DFT results

Compound, System, Theory, Remark, "Isotropic hyperfine coupling constant A_iso of the 27Al nucleus with the most spin density, charge state +1 [MHz]"
an O vacancy near the interface of Al2SiO5 on GaN(0001), "1.1 Å into the amorphous Al2SiO5 from interface 2, the N face, (000-1), of GaN against Al2SiO5, at a site bonded to 2 Al + 1 Si", HSE06 hybrid DFT, one site in one model; this method missed its lab check, 155.6